Calculated properties

formula	space group	system	method	result	lab value
CuMnBr4	I-4	wavelength: 193	HSE06 with independent particles	linear absorption coefficient at a wavelength of 193 nm from HSE06 hybrid-functional bands 35.953 per μm; ion-clamped IPA dielectric constant computed on HSE06 bands 3.74	-
Sc2SnTe4	C2/m	wavelength: 193	HSE06 with independent particles	linear absorption coefficient at a wavelength of 193 nm from HSE06 hybrid-functional bands 108.67 per μm; ion-clamped IPA dielectric constant computed on HSE06 bands 11.14	-
gallium vanadate	Cmcm	wavelength: 193	HSE06 with independent particles	linear absorption coefficient at a wavelength of 193 nm from HSE06 hybrid-functional bands 49.11 per μm; ion-clamped IPA dielectric constant computed on HSE06 bands 4.04; Abbe number from the HSE06 band structure 29.8	-
B3 magnesium selenide	-	wavelength: 193	HSE06 with independent particles	linear absorption coefficient at a wavelength of 193 nm from HSE06 hybrid-functional bands 116.46 per μm; ion-clamped IPA dielectric constant computed on HSE06 bands 4.25; Abbe number from the HSE06 band structure 18.8	MgSe (rock salt, Fm-3m): electronic permittivity = 5.9